{"formula": "MgZnHgTe₃", "sg": "Imm2", "xc": "DFT-PBEsol", "volume [Å³/atom]": 32}
{"formula": "ordered Ga₁.₅Al₀.₅O₃", "sg": "R3", "xc": "DFT (LDA)", "remark": "doubtful: it includes the strain energy of another functional's geometry", "formation energy [eV/atom]": -2.5}
{"formula": "mercury peroxide", "sg": "Pa3̄", "xc": "PBE+D3(BJ)", "density of states within about 0.4 eV of the Fermi level [states/eV per atom]": 0.260}
{"formula": "chalcopyrite zinc germanium arsenide", "xc": "PBE+D3(BJ)", "formation energy [eV/atom]": -0.1, "experiment": "formation enthalpy = -0.19 eV/atom"}